Task: estimate the r2SCAN result for the (14-50) surface of rhombohedral Rh7Hf6As3Te4 (space group R3) (remark: may be polar).
Answer: surface energy 1.4 J/m2

Q: What does r2SCAN give for the (001) surface of orthorhombic La4Ca5Ge10 (space group Amm2)?
A: The surface energy is 0.5 J/m2.

Task: estimate the r2SCAN result for the (010) surface of orthorhombic Sn6NiLu2 (space group Cmmm) (spin-unpolarized).
Answer: surface energy 0.9 J/m2

Q: What does r2SCAN give for the (103) surface of orthorhombic Ca2Na3SbO6 (space group Fddd)?
A: The surface energy is 0.8 J/m2.

Q: What does r2SCAN+rVV10 give for the (111) surface of orthorhombic InVO4 (indium vanadate) (space group Pnma)?
A: The surface energy is 1.1 J/m2.

Task: estimate the r2SCAN result for the (11-20) surface of trigonal AlScN2 (space group P3m1).
Answer: surface energy 2.0 J/m2

Q: What does r2SCAN+rVV10 give for the (011) surface of orthorhombic RuPtP8F24 (space group Amm2) (remark: perhaps lowered by a distortion)?
A: The surface energy is 0.1 J/m2.

Q: What does r2SCAN give for the (100) surface of monoclinic OsSiTe (space group P2_1/c)?
A: The surface energy is 1.1 J/m2.

Q: What does r2SCAN+rVV10 give for the (10-10) surface of hexagonal GeS (germanium monosulfide) (space group P6_3mc) (remark: perhaps lowered by a distortion)?
A: The surface energy is 0.2 J/m2.

Task: estimate the r2SCAN result for the (11-22) surface of hexagonal MnVSi4 (space group P6_422) (spin-unpolarized).
Answer: surface energy 2.0 J/m2

Task: estimate the r2SCAN result for the (111) surface of cubic YPtSb (yttrium platinum antimonide) (space group F-43m) (remark: may be polar).
Answer: surface energy 1.5 J/m2

Task: estimate the r2SCAN result for the (101) surface of tetragonal YNaCs2Br6 (space group I4/m).
Answer: surface energy 0.2 J/m2

Q: What does r2SCAN give for the (312) surface of tetragonal PbSiO4 (space group I4_1/amd)?
A: The surface energy is 0.8 J/m2.

Q: What does r2SCAN+rVV10 give for the (111) surface of pyrochlore lead pyrotantalate (space group Fd-3m) (remark: may be polar)?
A: The surface energy is 1.6 J/m2.

Q: What does r2SCAN give for the (001) surface of tetragonal Sn2Al3Rh4 (space group I4/mmm)?
A: The surface energy is 0.2 J/m2.

Q: What does r2SCAN+rVV10 give for the (041) surface of PaOI3 (space group Cmcm)?
A: The surface energy is 0.1 J/m2.

Q: What does r2SCAN give for the (331) surface of L21 VRu2Ge?
A: The surface energy is 2.1 J/m2.

Task: estimate the r2SCAN result for the (331) surface of cubic Nb2Hg2O7 (space group Fd-3m) (remark: may be polar).
Answer: surface energy 1.0 J/m2

Q: What does r2SCAN give for the (111) surface of cubic SnK4O (space group F-43m)?
A: The surface energy is 0.2 J/m2.

Q: What does r2SCAN+rVV10 give for the (21-30) surface of wurtzite BP (space group P63mc)?
A: The surface energy is 1.9 J/m2.

Q: What does r2SCAN give for the (001) surface of orthorhombic Ir3MgGe2 (space group Pnma)?
A: The surface energy is 1.4 J/m2.

Q: What does PBEsol give for the (116) surface of Pt11Ge6 (space group P-4m2)?
A: The surface energy is 1.2 J/m2.

Q: What does r2SCAN give for the (110) surface of tetragonal Cu2Ti2GeSi (space group I4mm)?
A: The surface energy is 1.7 J/m2.

Task: estimate the r2SCAN result for the (210) surface of monoclinic AlNaGe2P4 (space group Pc).
Answer: surface energy 0.5 J/m2